First-principles data

DFT-r2SCAN gives the Cu_Zn-Al_Zn associate in zinc(II) oxide (charge 0, C1 symmetry, local vibrational mode: the 2nd highest of 7, mainly a stretch of O-Al) (remark: its lab check passed, but had no case like this; the structure may be metastable in r2SCAN) a harmonic vibrational wavenumber of 684 cm-1 and a harmonic wavenumber after ¹⁶O → ¹⁸O isotopic substitution of one oxygen atom 1.79 Å from the defect's aluminum of 674 cm-1.

DFT-r2SCAN predicts that interstitial H near the interface of amorphous Y2O3 on amorphous SiO2 (3.8 Å into the amorphous Y2O3 from interface 1, bonded to 1 O at charge +2, bonded to 3 Y at charge -1) (remark: one site in one model; its depth differs with its charge; the same calculation in HSE06 missed its lab check) has a (+1/-1) charge transition level above the a-Y2O3 VBM of 2.35 eV.

HSE06 on r2SCAN geometries gives an In atom (bonded to 6 O; 3.89 Å from the defect) at an O vacancy with one H 2.8 Å away (charge -1; as H on metal; the missing O was bonded to 3 In and 1 Ga; the metals nearest to the vacant site are Ga at 1.4 Å, In at 2.0 Å, In at 2.5 Å, In at 3.6 Å and Ga at 3.9 Å) in amorphous In-Ga-Zn-O (In:Ga:Zn = 3:1:1) (remark: such values missed their lab check, which had only other elements; a learned potential made the glass; metals trap two of the electrons, and in HSE06 such forms are almost never as stable as charge +1) a ¹¹⁵In NMR quadrupolar coupling parameter C_Q of 172 MHz.

RPBE//rev-vdW-DF2 predicts that the reaction COH* → OH* + C* on Al-terminated D023-ZrAl3(110) (remark: the top lies below the separated reactants or products) has a reaction barrier measured from the adsorbed reactant of -0.04 eV.

r2SCAN+rVV10 predicts that reconstructed clean C54-TiSi2(001) after adsorption of 7.7 I per nm² (surface unit cell of 1.57 nm²) (remark: a rebuilt layer, which a real surface needn't reach) has a WF of 5.10 eV and a work function shift with respect to the unmodified surface of 0.60 eV.

r2SCAN+rVV10 predicts that the band of the N-C stretch of CH3 bonded to N (mixed with the C-C stretch of CH3 bonded to C; the lower in wavenumber of 2 such; 3 modes per cell) at the reacting site after the step Hf(NEtMe)4 → Hf(NEtMe)3* + NEtMe* on bare Si(100), with buckled dimers (p(2×2)) (1.2 nm² cell) (remark: the product may have lower forms) has an avg. bond length (stretching bonds) of 1.464 Å, an axial component of the bond's Cartesian interatomic force constant of 18.3 eV/Å² and a fraction of the band's vibrational character from the assigned motion of 41 %.

PBE0-D3(BJ)//ωB97X-D3(BJ) gives the gas-phase ligand exchange MoH2Cl2 + BH3 → MoH3Cl + BH2Cl (remark: not checked against measurements) an enthalpy change of the reaction at 298 K of 49.6 kJ/mol.

r2SCAN ΔSCF predicts that a Zn atom (neighbours O at 2.01, 2.02, 2.04 and 2.07 Å; H at 1.69 Å; nearest metal Ga at 2.76 Å; 1.69 Å from the defect) at interstitial H (charge -1; as H on metal; nearest metals Zn at 1.7 Å, Ga at 1.7 Å, Zn at 2.5 Å, Zn at 2.9 Å and Zn at 3.1 Å) in amorphous In-Ga-Zn-O (In:Ga:Zn = 1:3:6) (remark: not checked against measurements; a learned potential made the glass; usually not the lowest form at this charge; without the cell's charged background, about 0.2 eV higher per unit of positive charge) has a Zn 2p core-level shift (CLS) from the mean Zn binding energy in the pristine film of -0.28 eV.

r2SCAN on HSE06 geometries gives F on O's site next to interstitial H in HfSiO4 (I41/amd) (charge -1, spin 1/2, about C1 symmetry, nucleus: O with 1 Si at 1.61 Å and 2 Hf at 2.20 Å, 2.2 Å from the atom with the most spin) (remark: this charge is never the stable one; in a test radical the isotropic part was over 25% off the all-electron value) a ¹⁷O isotropic hyperfine coupling constant of -3.22 MHz and an anisotropic ¹⁷O hyperfine coupling constant b (A∥ = a + 2b) of -1.58 MHz.

DFT-PBEsol gives the band of the rock of NH2 bonded to Hf (one mode per cell) at the reacting site after the step N-Hf(NH2)(NEtMe)2* + NH3 → N-Hf(NH2)2(NEtMe)* + HNEtMe (earlier: Hf(NEtMe)4 binds at N-H and loses NEtMe as HNEtMe, then NH3 replaces the grafted group's NEtMe with NH2, releasing HNEtMe) on (0001) face of beta-Si3N4 carrying 6.0 NH2 sites and 6.0 NH sites per nm² (1.5 nm² supercell) (remark: not checked against measurements; the product may have lower forms; less sure, as it couples to atoms that were held) an absolute IR intensity A per cell (E-field perpendicular to the surface) of 1.0 km/mol.

DD-PBE0 on HSE06 geometries gives the Mn_Ga-B_Ga associate in gallium(III) nitride (charge state 0, total spin 2, approximate point group C1) a total spin population on the B atoms of 0.01 electrons, a total spin population on the Ga atoms of 0.09 electrons, a total spin population on the Mn atoms of 3.79 electrons and a total spin population on the N atoms of 0.10 electrons.

HSE06 on r2SCAN geometries gives an In atom (with a share of the trapped electrons; neighbours O at 2.10, 2.17, 2.21 and 2.33 Å; nearest metal In at 2.90 Å; 1.83 Å from the defect) at an O vacancy with one H 2.5 Å away (charge -1; as H on metal; the missing O was bonded to 3 In and 1 Zn; the metals nearest to the vacant site are In at 1.6 Å, In at 1.8 Å, Zn at 2.7 Å, In at 2.7 Å and In at 3.3 Å) in amorphous In-Ga-Zn-O (In:Ga:Zn = 5:1:3) (remark: such values missed their lab check, which had only other elements; a learned potential made the glass; metals trap two of the electrons, and in HSE06 such forms are almost never as stable as charge +1; the sign means little, as η is near 1) a ¹¹⁵In NMR quadrupolar coupling parameter C_Q of -162 MHz and an asymmetry η_Q of the quadrupole coupling tensor of 0.93.